First-principles data

compound  system  functional  energy of mixing from Sn2S3Se and Hf2S3Se as such sheets [meV/atom]
HfSnS3Se  sheet  MACE-MPA-0 (machine-learned potential)  48.00
Hf$_3$SnS$_6$Se$_2$  2D sheet  DFT (r2SCAN)  39.79